DFT results

Ti3V3Mo2WCo3 [Imm2] was studied in rev-vdW-DF2 (remark: doubtful: it includes the strain energy of another functional's geometry), where its formation energy from the elements equals -0.19 eV/atom.
Ta4Mo [R-3m] (+0.75% [11-20] uniaxial strain) was studied in HISS, where its volume per atom equals 17.5 Å³/atom.
Within PBEsol, AuBS2 [I-42d] is found to have a conduction-band effective mass of 0.23 m_e.
ordered Na0.5Li0.5InTe2 [I-4] ([001], [100] shear strain component = +1.5%) was studied in PBEsol, where its strain energy equals 0.260 meV/atom and its σ_shear equals 0.159 GPa.
Ag2Au [I4/mmm] (+3% biaxial (001) strain at constant perpendicular cell length) was studied in EAM (force field) (remark: without LO-TO splitting), where its highest phonon wavenumber at q = 0 (without LO–TO splitting) equals 125 cm-1.
InAlN2 [Pmn21] (-0.8% uniaxial strain along [010]) was studied in r²SCAN, where its a-axis lattice constant equals 3.304 Å, its b-axis lattice constant equals 5.814 Å, its lattice constant c equals 5.293 Å, its D_calc equals 5.546 g/cm^3, its average nearest-neighbour interatomic distance equals 1.942 Å and its distance from nitrogen to the closest atom in its first coordination shell equals 1.859 Å.
Pb3CdSSe3 [Imm2] (-1% biaxial strain parallel to (001)) was studied in HSE06, where its theoretical lowest direct band-gap energy E_dir equals 1.563 eV.
V5Mo2 [I4/mmm] was studied in r²SCAN, where its lowest ω_opt(Γ) (< 0 if imaginary) equals 28.27 cm-1.
Within r2SCAN+D3(BJ), MgCd2ZnSe4 [Pm] (remark: doubtful: it includes the strain energy of another functional's geometry) is found to have a formation energy from the elements of -0.92 eV/atom.
MgAg2SnS4 [P-42m] was studied in PBEsol (remark: doubtful: two programs disagree under PBEsol), where its c-axis lattice thermal conductivity at 300 K equals 1.165 W/m·K and its isotropic average of the lattice thermal conductivity tensor at 300 K in the absence of isotopic disorder equals 1.418 W/m·K.
Within PBEsol, BaMgTl3 [I-4m2] is found to have a lowest ω_opt(Γ) (< 0 if imaginary) of 14.49 cm-1.
3R-YCuO2 (+2% biaxial (11-20) strain at constant perpendicular cell length) was studied in DD-RSH-CAM+SOC, where its theoretical energy gap equals 4.94 eV. As measured, unstrained YCuO2 (phase not stated) has an optical gap of 3.5 eV.